First-principles data

Within PBEsol at r2SCAN's lattice, Si-site P next to Si-site C (PSi–CSi) in alpha-quartz silica (charge +1, C1 symmetry, local vibrational mode: the 2nd highest of 4) (remark: its lab check passed, but had no case like this) is found to have a wave number within the harmonic approximation of 1488 cm⁻¹.
Within DD-RSH-CAM, Al-site Mg (MgAl) in sapphire (alumina) (remark: a lower state may be missing; the carriers may be the host's own; a charge may not be stable; the host's gap may be too wide; this method missed its lab check) is found to have a (+/3+) thermodynamic transition level above the valence band edge of 0.68 eV, a (+/3+) thermodynamic transition level below the conduction band edge of 9.30 eV, a (0/+) thermodynamic transition level above the valence band edge of 1.58 eV and a (0/+) thermodynamic transition level below the conduction band edge of 8.40 eV.
cyclo[CH(SiI)CHCHCHCH]* decomposition to adsorbed cyclopentadienyl and SiI* over Si-terminated tetragonal MoSi2(112) was studied in rev-vdW-DF2 (remark: not checked against measurements; the surface itself rearranges), where its energy of reaction with all species adsorbed separately equals 0.45 eV.
Within HSE06 hybrid DFT, V_O with 2 added F near the a-HfO2/a-In3GaZn2O8 interface (distance from interface 2 into the amorphous HfO2: 0.0 Å) (remark: one site in one model) is found to have a spin-only total magnetic moment of the supercell, charge state +2 of 0.00 μB.
the aqueous reaction H2O + GeH3(GeH3) → GeH4 + GeH3(OH) (undissociated molecules at 1 mol/L in pure water, no explicit solvent) was studied in r2SCAN-D4/SMD//B3LYP-D4 (remark: checked against only a few measurements), where its G(products) − G(reactants) at 25 °C equals 6.5 kJ mol⁻¹.
B on Si's site in 3C-SiC (space group F-43m) (3C polytype, charge 0, spin 1/2, about C3v symmetry, nucleus: Si with 4 C at 1.89 Å, 3.47 Å from the atom with the most spin, mean of 3 alike) was studied in r2SCAN on HSE06 geometries (remark: the isotropic part lacks core polarization), where its ²⁹Si Fermi contact term equals 3.50 MHz and its axial spin-dipolar term b of the ²⁹Si A-tensor (A∥ = a_iso + 2b) equals -0.35 MHz.
Within optB88-vdW//rev-vdW-DF2, cyclo[CH(SiI3)CHCHCHCH] adsorbed on Ni-terminated δ-Ni2Si(100) (axes b < a < c) (remark: the same calculation in rev-vdW-DF2 missed its lab check on binding energies) is found to have a free energy of adsorption with harmonic vibrational contributions at 200 °C and 10 Pa of -1.06 eV, a free energy of adsorption with harmonic vibrational contributions at 300 °C and 10 Pa of -0.74 eV and a free energy of adsorption with harmonic vibrational contributions at 400 °C and 10 Pa of -0.42 eV.
Within HSE06 on r2SCAN geometries, an O atom (bonded to 2 In and 1 Ga; 2.73 Å from the defect) at interstitial H (charge +1; as a hydroxyl; nearest metals In at 2.4 Å, Zn at 2.5 Å, Zn at 2.6 Å, In at 2.6 Å and Ga at 2.7 Å) in non-crystalline InGaZnO4 (remark: such values missed their lab check; a learned potential made the glass) is found to have a ¹⁷O C_Q of 3.44 MHz.
antipolar Pbca-Hf0.5Zr0.5O2 with 6.25% of the host cations replaced by gallium and 1.56% of the oxygen sites left vacant to compensate (in-plane lattice fixed to the polar phase's (111) plane at +1% biaxial strain, most stable orientation of this phase, one Hf15Zr15Ga2O63 special quasirandom structure) was studied in r2SCAN+rVV10 (remark: not checked against measurements), where its shortest pseudocubic lattice parameter equals 5.023 Å, its length of the middle pseudocubic axis equals 5.085 Å and its longest cell edge in the pseudocubic setting equals 5.243 Å.
aq. HO2⁻ oxidation of In(OH)2(H2O)-AsH2 (In-As bond, cluster model for InAs) (3 extra explicit H2O, [etchant] = 1 M, multistep oxidation pathway) was studied in LC-ωPBE-D3(BJ)/SMD//B3LYP-D4 (remark: this method missed its lab check; includes the metal's uptake of water; the metal may hold too few waters), where its ΔG of the reactant complex vs. separated reactants (25 °C) equals -37.9 kJ mol⁻¹, its Gibbs energy of the first transition state relative to the separated reactants (As-O forms and O-O breaks, 25 °C) equals 92.6 kJ/mol, its Gibbs energy of the intermediate relative to the separated reactants (with the bond whole and no new group other than water on the metal after the oxidant has split, 25 °C) equals -289.8 kJ/mol, its ΔG‡(TS2) with respect to the separated reactants for In–As bond scission at 25 °C equals -275.5 kJ mol⁻¹ and its ΔG of the product complex vs. separated reactants (25 °C) equals -309.8 kJ mol⁻¹.
a free-standing (01-12) film of 10 cation layers cut from α (corundum, R-3c) Ga2O3 (indexed on a 5.0 × 5.0 × 13.4 Å cell, bare) was studied in r2SCAN+rVV10 (remark: not checked against measurements), where its surface stress σ_s parallel to the 4.99 Å side of the cell (+ tensile, − compressive) equals -0.39 N/m, its transverse surface stress (90° to the 4.99 Å cell axis, tensile > 0) equals 1.33 N/m and its unsigned shear surface stress along the cell's 4.99 Å side equals 0.00 N/m.
the reaction Mo((CH3)3CN)2(N(CH3)2)2* + O* → Mo(CH3C(CH2)(CH3)N)((CH3)3CN)(N(CH3)2)2* + OH* on Mo(111) was studied in rev-vdW-DF2 (remark: this method missed its lab check), where its E_a relative to separately adsorbed reactants equals 0.84 eV.
Within r2SCAN-D4/SMD//B3LYP-D4, the oxidative attack of H2O2 on the Ge–Si bond of the Ge(GeH3)(SiH3)(OH)–SiH3 cluster model of SiGe in water (+3 explicit H₂O, c(etchant) = 1 mol/L, stepwise oxidation, alternative to the most favorable path found) (remark: this method missed its lab check; rough, as a constrained structure stands in for a saddle; ωB97M-V's barriers for Ge and SiGe are far above those from measured etch rates) is found to have a Gibbs energy of activation at 25 °C taken as the largest increase from the reactants or any preceding minimum of 73.4 kJ mol⁻¹.
monoclinic (P21/c) ZrO2 with La on 12.5% of the cation sites and compensating vacancies on 3.12% of the O sites, with the dopants filling adjacent cation planes in turn, normal to the polar phase's c axis (stress-free, Zr28La4O62 cell) was studied in HSE06 hybrid DFT, where its mean static k value at fixed strain equals 21.9, its lowest principal low-frequency permittivity at constant strain, electronic plus ionic equals 19.1, its intermediate principal static dielectric constant (strain-clamped) equals 22.7 and its maximum principal value of the clamped static dielectric tensor (constant strain) equals 23.8.
Hf-substituted perovskite SrTiO3 (1 Hf on Ti sites per 4 formula units) ((001)-oriented film clamped to a SrRuO3 substrate lattice, P1 phase, pseudocubic axes with a ≤ b, monodomain at 0 K and fixed strain) was studied in DFT-LDA (remark: the same calculation in r2SCAN+rVV10 missed its lab check; functionals give different space groups; for one orientation of the dopants; the cell is polar, so this may be a frozen ferroelectric's response; omits the quantum motion that keeps real SrTiO3 non-polar), where its effective dielectric constant perpendicular to the film plane over a ±1 MV/cm field range equals 52.6, its P_ind normal to the film (E = 1 MV/cm, stiffer sense) equals 3.81 μC/cm² and its electrostatic energy density stored at 1 MV/cm in the dielectrically stiffer direction along the film normal equals 1.85 J/cm³.
Within rev-vdW-DF2, OH on CH-precovered Ir(111) (7.8 CH/nm²) (surface cell area 1.03 nm²) is found to have a d_min(O–Ir), adsorbate O to surface Ir of 2.00 Å and an oxygen–hydrogen bond length in the adsorbate of 0.98 Å.